Q: What does MACE-MPA-0 (machine-learned potential) give for a monoclinic antimony phosphate(010) slab in P2_1/m (18.2 Å slab) (remark: doubtful)?
A: The surface energy per unit area is 0.1 J m-2.

Q: What does PET-MAD-S 1.6 (machine-learned potential) give for a tetragonal Rb2CaH4(001) slab in I4/mmm (14.6 Å slab)?
A: The surface energy per unit area is 0.2 J m-2.

Q: What does PBE give for an orthorhombic ordered W0.25Mo0.75(110) slab in Cmme (3.9 Å slab)?
A: The surface energy per unit area is 3.0 J m-2.

Q: What does PBE+D4 give for the (010) surface of Ca2GaSb in Amm2 (9.2 Å film) (remark: doubtful: it includes the strain energy of another functional's geometry)?
A: The surface energy per unit area is 0.9 J m-2.

Task: estimate the r2SCAN result for a tetragonal AuTl2(101) slab in I4/mcm (4.4 Å slab) (remark: doubtful: it includes the strain energy of another functional's geometry).
Answer: surface energy per unit area 0.4 J m-2

Q: What does PET-OMAD-S (machine-learned potential) give for the (11-20) surface of MgSiN2 in P3m1 (10.8 Å film)?
A: The surface energy per unit area is 0.9 J m-2.

Q: What does PET-OMat-S+D3(BJ) (machine-learned potential) give for a rhombohedral ordered Hg0.8Zn0.2Te(11-20) slab in R3m (4.5 Å slab)?
A: The surface energy per unit area is 0.2 J m-2.

Task: estimate the PET-OMat-S (machine-learned potential) result for a trigonal Ga3P2As(11-20) slab in P3m1 (3.9 Å slab).
Answer: surface energy per unit area 0.5 J m-2

Q: What does PBE+D3 give for a monoclinic ordered LiGaSe1.5S0.5(010) slab in Cm (3.9 Å slab) (remark: doubtful: it includes the strain energy of another functional's geometry)?
A: The surface energy per unit area is 0.3 J m-2.

Q: What does PET-OMAD-S (machine-learned potential) give for an orthorhombic Y2AlSi2(100) slab in Immm (6.1 Å slab)?
A: The surface energy per unit area is 1.5 J m-2.

Task: estimate the MACE-MPA-0 (machine-learned potential) result for a monoclinic LiAg2(001) slab in P2/m (20.7 Å slab).
Answer: surface energy per unit area 0.7 J m-2

Task: estimate the PBEsol result for an orthorhombic HfZrTiN3(010) slab in Imm2 (4.4 Å slab).
Answer: surface energy per unit area 1.6 J m-2

Task: estimate the PBE result for a trigonal ordered AlP0.5As0.5(11-20) slab in P3m1 (5.9 Å slab) (remark: doubtful: it includes the strain energy of another functional's geometry).
Answer: surface energy per unit area 0.8 J m-2

Q: What does PW91 give for the (110) surface of Li2PdIn in F-43m (4.5 Å film) (remark: doubtful: it includes the strain energy of another functional's geometry)?
A: The surface energy per unit area is 0.7 J m-2.

Task: estimate the PET-OMat-S (machine-learned potential) result for a tetragonal RuNiSi2(110) slab in P4/mmm (6.2 Å slab).
Answer: surface energy per unit area 1.0 J m-2

Q: What does PBE give for a tetragonal silver perrhenate(001) slab in I4_1/a (8.7 Å slab)?
A: The surface energy per unit area is 0.2 J m-2.